Computed values

| Formula | Space group | System | Theory | d_min(Ar-Ir) [Å] | d_min(Ar-Si) [Å] | d(Ar–V_Si) with the vacancy at the nearest ideal Si site [Å] | Shortest Ar–V_Ir distance [Å] | Ar hop length [Å] |
|---|---|---|---|---|---|---|---|---|
| IrSi | Pnma | Ar migration by the interstitial mechanism, on the way Ar takes a site of Si and pushes that atom out, at the highest saddle for diffusion within the (001) plane, Ar next to 3 Ir and 3 Si, host Ir/Si displaced off the lattice sites | r2SCAN | 2.33 | 2.40 | 1.38 | 1.5 | 2.46 |